Simulation summary

Crystal & Case & Theory & Atoms-in-molecules (AIM) charge of the reacting W atom at the transition state [e] & Atoms-in-molecules (AIM) charge of the reacting C atom at the transition state [e] & Atoms-in-molecules (AIM) charge of the reacting H atom at the transition state [e] \\
\hline
clean tungsten (110) surface & reaction Hf(NMe2)4 → C8H23HfN4* + H* (by C-H scission; Hf(NMe2)4 = tetrakis(dimethylamido)hafnium) at a full inhibitor layer of benzotriazole (bound by benzotriazole → C6H5N3*; 2.0 per nm²), less one molecule per cell,, 1.48 nm² cell & r2SCAN+rVV10 & 0.19 & 0.11 & -0.17 \\